| compound | case | functional | remark | formation energy (against Al(s), CH4(g), NH3(g) and H2(g)) [eV] |
|---|---|---|---|---|
| Al(Me-AMD)(C2H5) adsorbed on Al/Co-terminated CoAl(110) | Me-amd: N,N'-dimethylacetamidinate | r2SCAN+rVV10//rev-vdW-DF2 | the same calculation in rev-vdW-DF2 missed its lab check; the slab's lower magnetic state isn't used | 3.31 |